Simulation summary

formula; space group; case; theory; defect's Huang-Rhys factor; room-temperature width of the acceptor's emission band [eV]
Be4Se3S; P63mc; As on Se's site; the study of a defect (r²SCAN, along one configuration coordinate); 6.9; 0.41
wurtz-stannite AgCd₂GaS₄; -; P substitutional on S; the study of a defect (r²SCAN, along one configuration coordinate); 9.6; 0.29